Q: What does PBEsol + dilute-defect thermodynamics give for Niᵢ in NiAl (Pm3̄m) (two Ni atoms sharing one Ni site, pair axis roughly ∥ ⟨101⟩) (remark: not checked against measurements)?
A: The Arrhenius formation energy at 300 °C at exact stoichiometry is 3.88 eV, the E_f^eff (300 °C, 0.2 at.% excess Al) is 4.55 eV and the E_f^eff (300 °C, 0.2 at.% excess Ni) is 3.54 eV.

Q: What does r2SCAN + dilute-defect thermodynamics give for Al_Re in Re₂Al (I4/mmm) (remark: not checked against measurements)?
A: The Arrhenius formation energy at 300 °C at exact stoichiometry is 1.39 eV, the E_f^eff (300 °C, 0.2 at.% excess Al) is 0.00 eV and the E_f^eff (300 °C, 0.2 at.% excess Re) is 2.77 eV.